First-principles data

r2SCAN+rVV10 predicts that Cs$_5$SbBrCl in R3m has a density of 3.67 g/cm3, a ΔE vs. competing phases of 130 meV atom⁻¹, an E$_{coh}$ of 2.44 eV/atom and a total DOS at the Fermi energy of 0.18 per eV per atom. In experiments on KAl(SO4)2 (P321), the density is 2.75 g/cm³. r2SCAN meta-GGA predicts that KAl(SO4)2 in P-3m1 has a density of 2.64 g/cm3, a ΔE vs. competing phases of 38 meV atom⁻¹ and an E$_{coh}$ of 4.75 eV/atom. r2SCAN meta-GGA predicts that LuMgCo$_4$ in F$\bar{4}$3m has a formation enthalpy of -0.12 eV/atom. r2SCAN meta-GGA gives CeLu$_2$Sc$_2$Al$_5$ in R$\bar{3}$m a formation enthalpy of -0.40 eV/atom.